Computed values

Calculations on I in place of one Ru atom in the top plane of the Ru(10-11) surface (I relaxes off the site) with BEEF-vdW on rescaled rev-vdW-DF2 geometries (remark: the same calculation in rev-vdW-DF2 missed its lab check on pure metals; metastable, as the impurity lies lower away from the site) yield a reaction energy for substituting I for Ru, consuming HI(g) and yielding ½ H₂(g) and Ru(s) of -1.37 eV and a segregation energy E_seg with respect to the same type of site at a depth of 4.4 Å (negative if this site is favoured) of -4.96 eV.